Computed values

Calculations on (111) cleavage with Ca replacing Ir atoms at the fracture plane in cubic Ir in Fm-3m (3.91 Ca per nm² or 1 per 4 primitive cells of the plane, neutral cell, cut between atomic planes 2.22 Å apart) with PBEsol on rescaled r2SCAN geometries (remark: not checked against measurements) yield a change in rigid work of separation per Ca atom relative to the pure crystal of -0.61 eV, an ideal cleavage strength (rigid separation, estimated at the opening where the r2SCAN stress peaks) of 38.9 GPa and a relative change in peak traction compared with the pure crystal, estimated at the r2SCAN peak opening of -13.0 %.